Simulation summary

With DFT (PBE), we obtain for the (001) face of NiPd2IrGe2 (P-4m2) (thickness t = 12.9 Å) a work function φ of 4.6 eV.
With DFT (PBEsol), we obtain for a (0001)-oriented film of vanadium disilicide (VSi2) (ca. 8 Å thick) a work function φ of 4.2 eV.
Calculations on the (010) face of Ta3CN2 (Amm2) (thickness t = 13.7 Å) with DFT (PBEsol) yield a work function φ of 4.5 eV.
Calculations on the (110) surface of rock-salt YSb (Fm-3m) (6.5 Å film) with r2SCAN meta-GGA (remark: doubtful) yield a work function φ of 4.0 eV.
Calculations on the (001) face of iron diantimonide (FeSb2) (Pnnm) (thickness t = 6.2 Å) with PW91 (remark: doubtful) yield a work function φ of 4.1 eV.
With DFT (PBEsol), we obtain for a (100) film of Pt2GeSi (about 7 Å thick ({110} on the underlying tetragonal axes), with Zr for the outermost Ge) a work function φ of 3.2 eV.
With vdW-DF-C09, we obtain for the (010) face of CoReP (Pnma) (thickness t = 5.7 Å) a work function φ of 5.1 eV.
With AM05, we obtain for the (010) surface of NiCuAl (Cm) (6.8 Å film) a work function φ of 4.1 eV.